Computed values

Task: estimate the r2SCAN meta-GGA result for CrRh4 [I4/m] (-0.5% uniaxial strain along [100]).
Answer: average volume per atom 14 Å³ per atom